DFT results

Compound; Symmetry; Case; Theory; Remark; Result
HfZr4N; C2/c; Br in an interstitial position (Br_i); r2SCAN; -; "binding energy of one added Br atom -0.06 eV; volume that one added Br atom takes up 22.5 Å³; change of the cell's net moment with one Br atom added 0.00 μB"
Ca4Ni3(CN)2C; C2/m; Br in an interstitial position (Br_i); r2SCAN; for that concentration alone; binding energy of one added Br atom 0.67 eV